Compound	Symmetry	Case	Theory	Result	experiment
InBrI2	P-1	-	HSE06+BSE	binding energy of the lowest direct exciton 1.102 eV	-
LiAlO2	I-42d	-	HSE06+BSE	binding energy of the lowest direct exciton 0.761 eV; energy of the lowest bright exciton 6.405 eV; refractive index at 589 nm with excitons 1.733	LiAlO2 (phase not stated): refractive index 1.6038 (at 589 nm, least principal value)
FrKCl2	R-3m	-	HSE06+BSE	binding energy of the lowest direct exciton 0.853 eV; energy of the lowest bright exciton 4.941 eV; refractive index at 589 nm with excitons 1.733	-
Na3H2At	I4/mmm	ε_biax = -2% in the (001) plane	HSE06+BSE	binding energy of the lowest direct exciton 0.633 eV; energy of the lowest bright exciton 4.011 eV; refractive index at 589 nm with excitons 2.245	-